{"formula": "a Si dangling bond (backed by three Si) near the interface of HfSiO4 on Si(001)", "case": "0.5 Å into the Si from interface 2, the lower (001) face of Si against HfSiO4, total charge 0, reaction: Si-Cl + H2O → Si-OH + HCl", "xc": "DFT (r2SCAN)", "remark": "one path at one site in one model; not checked against measurements", "reaction energy (final less initial state) [eV]": 1.37}
{"formula": "near-interface As-Ga3 dangling bond for HfO2 on GaAs(110)", "case": "1.2 Å into the GaAs from interface 2, the lower (110) face of GaAs against HfO2, total charge 0, reaction: As• + NH3 → As-NH2 + H", "xc": "RPBE", "remark": "one path at one site in one model; the released atom ends up bonded, not free; not checked against measurements", "reaction energy (final less initial state) [eV]": 1.72}
{"formula": "a C dangling bond (backed by three Si, a C adatom over a second-layer C) near the interface of SiO2 on the polar faces of 4H-SiC", "case": "0.5 Å into the amorphous SiO2 from interface 1, the Si face, (0001), of 4H-SiC against SiO2, total charge +1, reaction: among the atoms of C-H + H in a bond of the channel, a step that breaks C-H, Si-C and Si-H and forms C-Si and C-H", "xc": "hybrid DFT (HSE06)", "remark": "one path at one site in one model; this method missed its lab check", "reaction energy (final less initial state) [eV]": -2.51}
{"formula": "normal As–As bond in the vicinity of the In0.5Ga0.5As(001)/Al2O3 interface (In0.5Ga0.5As with As termination)", "case": "1.2 Å into the In0.5Ga0.5As from interface 1, the upper As-terminated (001) face of In0.5Ga0.5As against Al2O3, total charge 0, reaction: among the atoms of As-As + HCl, a step that breaks As-As and As-H and forms As-As and As-H", "xc": "r2SCAN+rVV10", "remark": "one path at one site in one model; not checked against measurements", "reaction energy (final less initial state) [eV]": -0.77}
{"formula": "dangling bond of C3≡Si• type near the Al2O3/4H-SiC(0001) interface", "case": "0.8 Å into the 4H-SiC from interface 1, the Si face, (0001), of 4H-SiC against Al2O3, total charge 0, reaction: Si• + HCl → Si-Cl + H", "xc": "HISS", "remark": "one path at one site in one model; the start was held apart, and is no minimum; the path dips below its end; not checked against measurements", "reaction energy (final less initial state) [eV]": -0.78}
{"formula": "O vacancy near the interface of amorphous HfO2 on one-layer MoS2", "case": "3.1 Å into the amorphous HfO2 from interface 1, total charge +2, reaction: among the atoms of H in the O vacancy + H on a nearby anion, a step that breaks O-H and forms Hf-H, O-H and O-H", "xc": "r2SCAN+rVV10", "remark": "one path at one site in one model; not checked against measurements", "reaction energy (final less initial state) [eV]": 0.34}
{"formula": "a Ge dangling bond (backed by three Ge) near the interface of SiO2 on Ge(001)", "case": "0.7 Å into the Ge from interface 1, total charge 0, reaction: Ge• + HCl → Ge-Cl + H", "xc": "DFT (r2SCAN)", "remark": "one path at one site in one model; the released atom ends up bonded, not free; an end point may not be fully relaxed; the reactants have a lower arrangement; not checked against measurements", "reaction energy (final less initial state) [eV]": -0.37}
{"formula": "V_O near the interface of HfO2/SiO2 on Si0.75Ge0.25(001) pseudomorphically strained to Si", "case": "2.6 Å into the amorphous SiO2 from interface 1, the upper (001) face of Si0.75Ge0.25 against SiO2, total charge 0, reaction: among the atoms of Si-Si + HF, a step that breaks F-H and forms Hf-O, O-Hf, Si-H and Si-F", "xc": "r2SCAN+rVV10", "remark": "one path at one site in one model; the reactants have a lower arrangement; not checked against measurements", "reaction energy (final less initial state) [eV]": -3.69}
{"formula": "regular Si-O bond near the SiO2/Si(001) interface", "case": "0.7 Å into the amorphous SiO2 from interface 1, total charge 0, reaction: Si-O + NH3 → Si-NH2 + H-O", "xc": "DFT (r2SCAN)", "remark": "one path at one site in one model; the bonds that change differ from those named; not checked against measurements", "reaction energy (final less initial state) [eV]": 1.69}
{"formula": "As dangling bond (back-bonded to two Ga and one Al) near the Al2O3/As-terminated GaAs(001) interface", "case": "1.0 Å into the GaAs from interface 2, the lower As-terminated (001) face of GaAs against Al2O3, total charge 0, reaction: As-H + HF → As-F + H2", "xc": "r2SCAN+rVV10", "remark": "one path at one site in one model; an end point may not be fully relaxed; the path dips below its end; not checked against measurements", "reaction energy (final less initial state) [eV]": -0.07}
{"formula": "a Si dangling bond (backed by two Si and one O) near the interface of Al2O3 on Si(001)", "case": "0.6 Å into the Si from interface 1, the upper (001) face of Si against Al2O3, total charge 0, reaction: among the atoms of Si-H + HCl, a step that breaks Si-H and O-H and forms Si-Cl, Al-O and H-H", "xc": "HISS", "remark": "one path at one site in one model; the products have a lower arrangement; not checked against measurements", "reaction energy (final less initial state) [eV]": 0.65}
{"formula": "silicon dangling bond back-bonded to three oxygen atoms near the interface of SiO2 with Si0.5Ge0.5(001) coherently strained to Si", "case": "3.6 Å into the amorphous SiO2 from interface 2, total charge 0, reaction: Si-H + NH3 → Si-NH2 + H2", "xc": "hybrid DFT (HSE06)", "remark": "one path at one site in one model; an end point may not be fully relaxed; the reactants have a lower arrangement; the products have a lower arrangement; not checked against measurements", "reaction energy (final less initial state) [eV]": -0.24}